Q: What does HISS give for V_O + N near the interface of a-Al2O3 on bixbyite In2O3(001) (0.0 Å into the bixbyite In2O3 from interface 1) (remark: one site in one model; includes a wider rearrangement of the stack; the same calculation in HSE06 missed its lab check)?
A: The transition level above valence band of bixbyite In2O3 (+3/+2) is 1.87 eV, the transition level above valence band of bixbyite In2O3 (+3/0) is 1.97 eV and the transition level above valence band of bixbyite In2O3 (+2/0) is 2.03 eV.